DFT results

PBE0-D3(BJ)//ωB97X-D3(BJ) gives gaseous SnCl⁻ (triplet, anion of: tin monochloride) (remark: the singlet is spin-contaminated, so the true gap is probably about twice this) an electronic energy of the singlet state with respect to the triplet state of 0.23 eV. B2GP-PLYP-D3(BJ)//ωB97X-D3(BJ) predicts that gaseous TaH2Cl (name: chlorodihydridotantalum) (remark: the singlet is spin-contaminated, so the true gap is probably about twice this) has an electronic energy of the singlet state with respect to the triplet state of 0.22 eV. PBE0-D3(BJ)//ωB97X-D3(BJ) gives gaseous MoO(OMe)⁺ (triplet, cation of: methoxooxomolybdenum) (remark: the singlet is spin-contaminated, so the true gap is probably about twice this) an electronic energy of the singlet state with respect to the triplet state of 0.29 eV. PBE0-D3(BJ)//ωB97X-D3(BJ) gives gaseous IrF3(NH2)⁺ (triplet, cation of: amidotrifluoroiridium) (remark: a ground state's spin is unsure) an electronic energy of the singlet state with respect to the triplet state of 0.16 eV. PBE0-D3(BJ)//ωB97X-D3(BJ) gives gaseous MoOCl(NH2) (name: amidochlorooxomolybdenum) (remark: the singlet is spin-contaminated, so the true gap may differ much; a ground state's spin is unsure) an electronic energy of the singlet state with respect to the triplet state of 0.17 eV. B2GP-PLYP-D3(BJ)//ωB97X-D3(BJ) predicts that gaseous Si(vinyl)⁻ (triplet, anion of: vinylsilicon) (remark: the singlet is spin-contaminated, so the true gap is probably about twice this) has an electronic energy of the singlet state with respect to the triplet state of 0.19 eV. PBE0-D3(BJ)//ωB97X-D3(BJ) predicts that gaseous ScCp2⁻ (triplet, anion of: bis(cyclopentadienyl)scandium) (remark: the singlet is spin-contaminated, so the true gap is probably about twice this; a ground state's spin is unsure; more diffuse functions might bind the anion more; the ion is at best metastable) has an electronic energy of the singlet state with respect to the triplet state of 0.06 eV. PBE0-D3(BJ)//ωB97X-D3(BJ) gives gaseous Zr(OiPr)⁻ (triplet, anion of: isopropoxozirconium) (remark: the singlet is spin-contaminated, so the true gap is probably about twice this) an electronic energy of the singlet state with respect to the triplet state of 0.26 eV.